{"formula": "Ag₄Na₂SrK₅As₄", "sg": "P1", "case": "middle pair", "xc": "MACE-MPA-0+D3(BJ) (machine-learned potential)", "pair interaction energy E_int (negative values indicate attraction) [eV]": 0.066}
{"formula": "Mn₃Cu₃Se₈ (manganese copper selenide)", "sg": "R3̄m", "case": "Co at the Cu position (CoCu) (4-fold site), 1 in 6", "xc": "PBEsol", "remark": "doubtful", "density of states N(E) averaged over approximately E_F ± 0.4 eV [states/eV per atom]": 0.602, "spin polarisation near the Fermi level [%]": -1.44, "net magnetic moment of the simulation cell (spin only) [μB]": 13.98, "maximum local spin moment [μB]": 2.675}
{"formula": "SrMnNiAs₂ (strontium manganese nickel arsenide)", "sg": "I4̄m2", "case": "(100) surface, 6.0 Å film", "xc": "r2SCAN", "calculated band gap E_g [eV]": 0.00}
{"formula": "Hg4S3Se", "sg": "P3m1", "case": "neutral S-on-Se antisite (site 2 of 2), 48-atom cell, from the pure elements", "xc": "SG4", "remark": "doubtful: it includes the strain energy of another functional's geometry", "formation enthalpy [eV]": 0.04}